HSE06 run on PdGeO3 [C2/m] finished: theoretical band gap = 2.41 eV
WC run on TiV5Cr2 [I4/mmm] finished: theoretical band gap = 0.00 eV